Within PBE0-D3(BJ)//ωB97X-D3(BJ), the reactant complex of the gas-phase reaction MoOF4 + Si(OH)(OSiH3)3 → MoO(OSi(OSiH3)3)F3 + HF (singlet; second reactant: a molecular model of a lone silanol; surface modeled: silica) (remark: not checked against measurements) is found to have a relative enthalpy at 298 K (vs. separated reactants) of -69.3 kJ/mol.

SiH2I adsorbed on Co/Si-terminated CoSi2(110) was studied in optB88-vdW//rev-vdW-DF2 (remark: the same calculation in rev-vdW-DF2 missed its lab check), where its formation energy relative to SiH4(g), HI(g) and H2(g) equals -1.91 eV.

Within r2SCAN-D4//ωB97X-D3(BJ), electron-impact ion-pair formation from gas-phase TaI4 giving TaI3⁺ and I⁻ (remark: not checked against measurements) is found to have a thermochemical threshold E_th(0 K) of 7.06 eV.

Within r2SCAN+rVV10, one He atom in amorphous SiOCN with 11 at.% H (Si40O40N18C10H14 model) (at the diffusion bottleneck of one supercell, ring containing 9 Si, 1 C, 3 N and 5 O, centred 2.14 Å from the nearest atom of the undistorted network, closest approach He···H 2.19 Å) (remark: the glass is a bond-switching model) is found to have a diffusion jump length λ of 8.1 angstrom, a maximum net displacement of a glass atom in the jump over the barrier of 0.0 angstrom, an E_TS − E(shallower site) for that single hop at coarser settings of 0.31 eV and an energy barrier for that single jump from its lower-energy side at coarser settings of 0.33 eV.

Within HSE06 on r2SCAN geometries, an O atom (bonded to 5 Zn at 2.04 to 2.13 Å) in indium zinc oxide (amorphous, 1 In per 5 Zn) (quenched, defect-free, sample ID 1) (remark: such values missed their lab check; a learned potential made the glass) is found to have a nuclear quadrupole coupling constant C_Q of ¹⁷O of 1.38 MHz.

orthorhombic Pca2₁ ZrO2 ((001)-oriented film at -1% biaxial strain, lowest unconstrained polarization-switching path found for 32 formula units) was studied in r2SCAN+rVV10, where its V/N_cation at the transition state equals 33.49 Å^3 and its calculated VBM–CBM gap (at the transition state) equals 4.47 eV.

A Cl atom (in ClH2Si; bonded to Si) of reacted SiH2Cl2 (split into ClH2Si (on Si) and Cl (on Si)) on adsorbate-free Si(100) with buckled Si-Si dimers in a p(2×2) arrangement (coverage 0.85 × 10¹⁴ cm⁻²) was studied in r2SCAN ΔSCF on r2SCAN+rVV10 geometries (remark: its lab check passed, but had no case like this; other products may be lower), where its Cl 2p3/2 core-level binding energy (CLBE, from the surface's pre-adsorption vacuum level, aligned to one measured peak) equals 204.64 eV.

orthorhombic W3NiB3 in Cmcm, #63 (relaxed using the r2SCAN functional, a the shortest axis and c the longest) was studied in HSE06 + Boltzmann transport with a constant relaxation time (remark: the same calculation in r2SCAN missed its lab check on Hall coefficients for a constant mean free path), where its low-field ordinary Hall constant at 295 K for a field applied along the a direction (positive if hole-like) equals -3.92 ×10⁻¹⁰ m³/C, its initial slope dρ_H/dB of the ordinary Hall resistivity for B ∥ b at 295 K (negative if electron-like) equals -2.17 ×10⁻¹⁰ m³/C, its ordinary part of the weak-field Hall coefficient at 295 K for H//c (R_H < 0 if electron-like) equals -4.19 ×10⁻¹⁰ m³/C and its direction-averaged ordinary low-field Hall coefficient R_H at 295 K (negative for electrons) equals -3.43 ×10⁻¹⁰ m³/C.

Within LAK on r2SCAN geometries, an In atom (neighbours O at 2.08, 2.12, 2.22, 2.27 and 2.32 Å; nearest metal In at 2.83 Å; 1.8 Å from the defect) with the most spin in its sphere at an O vacancy (charge +1; the missing O was bonded to 3 In; nearest metals In at 1.8 Å, In at 2.3 Å, In at 2.7 Å, In at 3.8 Å and In at 3.9 Å) in amorphous phase of In-Ga-Zn-O with 4:1:1 cation stoichiometry (remark: not checked against measurements; a learned potential made the glass; it may ionize in a larger cell; the isotropic part lacks core polarization; this form is never the stable one in HSE06) is found to have an isotropic ¹¹⁵In HFCC of 1669 MHz, a ¹¹⁵In A-tensor principal value (smallest by absolute value) of 1617 MHz, an intermediate-magnitude principal value of the ¹¹⁵In hyperfine tensor of 1619 MHz and a largest-magnitude principal value of the ¹¹⁵In hyperfine tensor of 1773 MHz.

B3-type Al0.75Sc0.25N with In at 12.5% cation-site occupancy (zero stress, one Al30Sc12In6N48 special quasirandom structure (SQS)) was studied in GGA-PBEsol (remark: not checked against measurements), where its lattice constant a equals 4.565 angstrom.

The reaction [C2H3O2]* + Hf(NMe2)4 → NMe2* + [C2H3O2]Hf(NMe2)3 (Hf(NMe2)4 = tetrakis(dimethylamido)hafnium) at a full inhibitor layer of acetic acid (bound by AcOH + OH* → C2H3O2* + H2O; 3.4 per nm²) on amorphous WO3 with an OH density of 4.1 nm⁻², as a model of native W oxide (1.46 nm² surface unit cell, gas-phase pressure of 10 Pa) was studied in transition-state theory on r2SCAN+rVV10 (remark: not checked against measurements; from a constrained structure, not a true saddle; may be too low, as electrons probably enter the slab's coarsely sampled conduction band; one patch of a glass that a learned potential made; with estimated vibrations), where its log10 of the attempt frequency for reaction from the adsorbed state in s⁻¹ at 250 °C equals 13.1 and its log10(k/s⁻¹) from the adsorbed state at 250 °C equals -4.0.

The etch step (*O)3Si(CH3) + HCl(g) → (*O)2SiCl(CH3) + *OH (HCl breaking the Si-O back bond) on amorphous SiO2 surface bearing 4.1 Si-CH3 groups per square nanometer (Si center with bond distances of 1.62, 1.64 and 1.67 Å to O and 1.85 Å to C before reaction, 1.62 Å bond cleaved, 1.45 nm² simulation cell) was studied in RPBE//r2SCAN+rVV10 (remark: not checked against measurements; one patch of a glass that a learned potential made; one site of one small amorphous model), where its ΔE_ads prior to reaction (< 0 when bound) equals -0.04 eV and its net energy change from non-interacting reactants to product at the preferred site among those tested equals -1.43 eV.

Within r²SCAN, a Zn atom (bonded to 4 O; 3.10 Å from the defect) at an O vacancy holding one H (charge +1; as H on metal; the missing O was bonded to 3 In; nearest metals In at 2.0 Å, In at 2.2 Å, In at 2.2 Å, Ga at 3.0 Å and Zn at 3.1 Å) in amorphous In-Ga-Zn oxide (In:Ga:Zn = 4:2:3) (remark: not checked against measurements; a learned potential made the glass; without the cell's charged background, about 0.2 eV higher per unit of positive charge; with the core hole its sign may differ) is found to have an initial-state ΔBE(Zn 1s) vs. the Zn mean in the defect-free film of -0.14 eV and an initial-state ΔBE(Zn 1s) vs. the same atom without the defect of 0.06 eV.

The etch step Cl2(g) → Cl (on 1 Hf and 1 O) + Cl (on 2 Hf) (Cl2 breaking its Cl-Cl bond) on clean m-HfO2(001) (1.06 nm² surface cell) was studied in rev-vdW-DF2//r2SCAN+rVV10 (remark: not checked against measurements; a barrierless path may exist; a higher saddle may lie on the way; the saddle covers only a later part of the step; the saddle may be that of another motion; the surface is metastable, as it has a lower form), where its barrier height measured from the initial state of the reaction path equals 0.14 eV, its transition state energy with respect to the separated reactants equals -1.13 eV and its overall energy barrier (largest energy rise from any state to any later state) equals 0.14 eV.

Within r2SCAN+rVV10, the reaction Si-N + H2O → Si-OH + H-N of one molecule with one Si-N bond in a-Si4O5N2 (at one 1.75 Å bond picked for a low transition state, with the attacked Si bonded to 2 O and 2 N, and the leaving N to 3 Si at angles of 115° and 129° to the bond, in the product) (remark: a learned potential made the glass; the attacked bond doesn't fully break) is found to have a QTAIM charge of the attacked Si center of 3.19 e, a Bader charge of the leaving nitrogen of -2.03 e, a Bader charge q of the O from the incoming molecule of -1.44 e and a partial charge (Bader) on the transferred H of 0.50 e.

SiF3I adsorbed on Co/Si-terminated CoSi(100) was studied in rev-vdW-DF2 (remark: this method missed its lab check), where its energy of adsorption (negative = exothermic) equals -0.74 eV and its E_form using HF, SiH4, HI and H2 gases as references equals -5.16 eV.